DFT results

compound & case & theory & remark & portion of the band attributable to the stated motion [%] \\
\hline
hydroxylated α-cristobalite SiO$_2$(101) (single silanols, 4.9 OH/nm²) & band of the bend of OH bonded to Hf and Si (mixed with the wag of NH2 bonded to Hf and N; one mode per cell) at the reacting site after the step O-HfCl3* + N2H4 → O-HfCl2(NHNH2)* + HCl (earlier: HfCl4 binds at O-H and loses Cl as HCl), slab model with a cell area of 1.6 nm² & r2SCAN+rVV10 & the product may have lower forms & 35 \\
amorphous InGaZnO$_4$ surface with 6.9 OH groups per nm² & band of the bend of OH bonded to two Zn (mixed with the bend of OH bonded to Ga and In; the lower in wavenumber of 2 such; one mode per cell) at the reacting site before the step O-SiH2(NEt2)* + H2O → O-SiH2(OH)* + HNEt2 (earlier: SiH2(NEt2)2 binds at O-H and loses NEt2 as HNEt2), slab model with a cell area of 1.2 nm² & r2SCAN+rVV10 & one small patch, and a learned potential made the glass & 59 \\